DFT results

DFT-HSE06 run on tetragonal cadmium cyanamide (CdCN₂) in I4̄2d, tetragonal, +1.5% equibiaxial strain in (100), other strain components zero finished: calculated direct gap E_g,dir = 4.009 eV, strain energy = 3.900 meV/atom, avg. in-plane stress (+ = tension) = 2.378 GPa
DFT-r2SCAN run on cubic HfWGa₄ intermetallic in F4̄3m, cubic finished: average distance from each atom to its closest neighbor = 2.693 Å, a-axis length = 7.205 Å, average of the 6 shortest interatomic distances from the Ga site = 2.547 Å
DFT-PBEsol run on rhombohedral HfSi₅C₆ in R3, rhombohedral, +3% equibiaxial strain in (0001), other strain components zero finished: static ε_r = 15.2
DFT-HSE06 run on orthorhombic InGaB₂N₄ in Amm2, orthorhombic finished: volume per atom = 9.2 Å³ per atom
SevenNet-0 (machine-learned potential) run on cubic Ba₂ZnCd intermetallic in Fm3̄m, cubic (remark: without LO-TO splitting) finished: highest-frequency Γ mode without LO–TO splitting = 61 cm^-1
rev-vdW-DF2 run on trigonal Nb₅RuCN₅ in P3m1, trigonal finished: mean density of states in a window of roughly ±0.4 eV centred on E_F = 0.534 states/eV per atom
DFT (LDA) run on monoclinic Hf₂SnS₄Se₂ in Cm, monoclinic (remark: doubtful: the gap is so narrow that the bands may be crossed or inverted) finished: calculated VBM–CBM gap = 0.02 eV
DFT-PBEsol run on VPd2Zn in P4/mmm finished: volume per atom = 13.7 Å³ per atom